formula & symmetry & theory & result \\
\hline
ilmenite-type CoMnO3 & - & Boltzmann equation in r2SCAN+U & proportion of κ_lat due to intermode phonon tunnelling at 300 K (Boltzmann transport, r²SCAN+U) 1.00 %; average frequency-normalised phonon broadening at 300 K from r2SCAN+U Boltzmann transport calculations 1.00 % \\
MoBO3 & #63 & Boltzmann equation in r2SCAN+U & proportion of κ_lat due to intermode phonon tunnelling at 300 K (Boltzmann transport, r²SCAN+U) 0.48 %; average frequency-normalised phonon broadening at 300 K from r2SCAN+U Boltzmann transport calculations 0.65 % \\
CuMg(SO4)2 & #14 & Boltzmann equation in r2SCAN+U & proportion of κ_lat due to intermode phonon tunnelling at 300 K (Boltzmann transport, r²SCAN+U) 10.14 %; average frequency-normalised phonon broadening at 300 K from r2SCAN+U Boltzmann transport calculations 2.00 % \\
Y2Cu2O5 & #62 & Boltzmann equation in r2SCAN+U & proportion of κ_lat due to intermode phonon tunnelling at 300 K (Boltzmann transport, r²SCAN+U) 6.91 %; average frequency-normalised phonon broadening at 300 K from r2SCAN+U Boltzmann transport calculations 2.42 % \\
Tl2Ni2O7 & #74 & Boltzmann equation in r2SCAN+U & proportion of κ_lat due to intermode phonon tunnelling at 300 K (Boltzmann transport, r²SCAN+U) 32.76 %; r2SCAN+U Boltzmann-transport phonon thermal conductivity anisotropy factor (highest/lowest direction) at T = 300 K 1.56; smallest principal value of the lattice thermal conductivity tensor at 300 K from the Boltzmann transport equation with r²SCAN+U 1.25 W m-1 K-1; average frequency-normalised phonon broadening at 300 K from r2SCAN+U Boltzmann transport calculations 5.99 %; Tr(κph)/3 at 300 K from the phonon Boltzmann equation at the r2SCAN+U level 1.63 W m-1 K-1 \\
KFePtO4 & #11 & Boltzmann equation in r2SCAN+U & proportion of κ_lat due to intermode phonon tunnelling at 300 K (Boltzmann transport, r²SCAN+U) 3.04 %; mean relative phonon linewidth at 300 K (r2SCAN+U) 1.5 % \\
Hf3V4O16 & #2 & Boltzmann equation in r2SCAN+U & proportion of κ_lat due to intermode phonon tunnelling at 300 K (Boltzmann transport, r²SCAN+U) 27.61 %; r2SCAN+U Boltzmann-transport phonon thermal conductivity anisotropy factor (highest/lowest direction) at T = 300 K 1.38; smallest principal value of the lattice thermal conductivity tensor at 300 K from the Boltzmann transport equation with r²SCAN+U 2.10 W m-1 K-1; mean relative phonon linewidth at 300 K (r2SCAN+U) 2.7 %; average lattice thermal conductivity at 300 K (r2SCAN+U) 2.48 W m-1 K-1 \\
Ca5Co2Sc2O12 & #5 & Boltzmann equation in r2SCAN+U & proportion of κ_lat due to intermode phonon tunnelling at 300 K (Boltzmann transport, r²SCAN+U) 13.35 %; mean relative phonon linewidth at 300 K (r2SCAN+U) 2.0 % \\
high-pressure (VO)2P2O7 & - & Boltzmann equation in r2SCAN+U & proportion of κ_lat due to intermode phonon tunnelling at 300 K (Boltzmann transport, r²SCAN+U) 8.34 %; mean relative phonon linewidth at 300 K (r2SCAN+U) 1.8 % \\
Sr2PbO4-type Mn2GeO4 & - & Boltzmann equation in r2SCAN+U & proportion of κ_lat due to intermode phonon tunnelling at 300 K (Boltzmann transport, r²SCAN+U) 6.38 %; mean relative phonon linewidth at 300 K (r2SCAN+U) 2.3 % \\
CuBe2CoO4 & #82 & Boltzmann equation in r2SCAN+U & proportion of κ_lat due to intermode phonon tunnelling at 300 K (Boltzmann transport, r²SCAN+U) 2.61 %; average frequency-normalised phonon broadening at 300 K from r2SCAN+U Boltzmann transport calculations 1.74 % \\
Cu11V6O26 & #2 & Boltzmann equation in r2SCAN+U & proportion of κ_lat due to intermode phonon tunnelling at 300 K (Boltzmann transport, r²SCAN+U) 33.45 %; average frequency-normalised phonon broadening at 300 K from r2SCAN+U Boltzmann transport calculations 3.92 % \\
BaCu3O4 & Cmmm & Boltzmann equation in r2SCAN+U & proportion of κ_lat due to intermode phonon tunnelling at 300 K (Boltzmann transport, r²SCAN+U) 6.46 %; mean relative phonon linewidth at 300 K (r2SCAN+U) 2.6 % \\
Mg3NiO4 & #221 & Boltzmann equation in r2SCAN+U & proportion of κ_lat due to intermode phonon tunnelling at 300 K (Boltzmann transport, r²SCAN+U) 1.64 %; average frequency-normalised phonon broadening at 300 K from r2SCAN+U Boltzmann transport calculations 0.88 % \\
Ni3O4 & #65 & Boltzmann equation in r2SCAN+U & proportion of κ_lat due to intermode phonon tunnelling at 300 K (Boltzmann transport, r²SCAN+U) 1.06 %; mean relative phonon linewidth at 300 K (r2SCAN+U) 1.1 % \\
MgRh2TiO6 & R3 & Boltzmann equation in r2SCAN+U & proportion of κ_lat due to intermode phonon tunnelling at 300 K (Boltzmann transport, r²SCAN+U) 1.47 %; r2SCAN+U Boltzmann-transport phonon thermal conductivity anisotropy factor (highest/lowest direction) at T = 300 K 1.21; smallest principal value of the lattice thermal conductivity tensor at 300 K from the Boltzmann transport equation with r²SCAN+U 16.99 W m-1 K-1; average frequency-normalised phonon broadening at 300 K from r2SCAN+U Boltzmann transport calculations 1.22 %; Tr(κph)/3 at 300 K from the phonon Boltzmann equation at the r2SCAN+U level 18.21 W m-1 K-1 \\